First-principles data

Task: estimate the LAK result for Sc4NCl6 (Pbam, No. 55) (at the r2SCAN equilibrium geometry, lattice constants ordered c < a < b).
Answer: average Fermi velocity 2.97 ×10⁵ m/s

Task: estimate the DFT-HSE06 result for HfBeSi (P63/mmc, No. 194) (r2SCAN-relaxed structure).
Answer: average Fermi velocity 7.29 ×10⁵ m/s

Q: What does DFT-r2SCAN give for T′-La2PdO4 (r2SCAN-relaxed structure) (remark: it has a gap, or nearly one, in some functional, so may be no metal)?
A: The average Fermi velocity is 3.86 ×10⁵ m/s.

Q: What does r²SCAN + spin-orbit coupling give for Sc3RuC4 (Immm, No. 71) (r2SCAN-relaxed structure, a < b < c) (remark: the lattice has imaginary phonons at 295 K in one or more functionals)?
A: The average Fermi velocity is 3.96 ×10⁵ m/s.

Task: estimate the r²SCAN + spin-orbit coupling result for LuCuSn (P63mc, No. 186) (r2SCAN-relaxed structure).
Answer: average Fermi velocity 6.39 ×10⁵ m/s

Task: estimate the r²SCAN + spin-orbit coupling result for ScOsB2 (Pnma, No. 62) (relaxed using the r2SCAN functional, b the shortest axis and c the longest).
Answer: average Fermi velocity 2.18 ×10⁵ m/s

Task: estimate the r²SCAN + spin-orbit coupling result for Rh3Te4 (C2/m, No. 12) (r²SCAN geometry, b < c < a setting).
Answer: average Fermi velocity 4.78 ×10⁵ m/s

Q: What does DFT-r2SCAN give for β-LiAg (Pm-3m, No. 221) (r2SCAN-relaxed structure)?
A: The average Fermi velocity is 11.9 ×10⁵ m/s.